Simulation summary

With r²SCAN, we obtain for CaNiCuSi in P-6m2 a cell volume per atom of 17.2 Å3/atom.

Calculations on RbNiAsF6 in P3 (in the RbNiSbF6 lattice) with PBEsol yield a minimum optical phonon frequency ω_min at the Γ point (imaginary modes negative) of 72.24 cm⁻¹.